Na$_{2}$TlCl$_{5}$ (space group I4mm) by DFT-r2SCAN -> threshold energy for strong absorption (10 per micrometer) 3.300 eV, reflectance at 589 nm 6.236 %, refractive index at 589 nm 1.666, extinction coefficient k at 589 nm 0.000, refractive index at 193 nm 1.528, extinction coefficient k at 193 nm 0.048
Na$_{2}$MgIBr$_{3}$ (space group Immm), P = 1.5 GPa by SCAN0 -> threshold energy for strong absorption (10 per micrometer) 6.587 eV, reflectance at 589 nm 6.980 %, refractive index at 589 nm 1.718, extinction coefficient k at 589 nm 0.000, refractive index at 193 nm 2.173, extinction coefficient k at 193 nm 0.104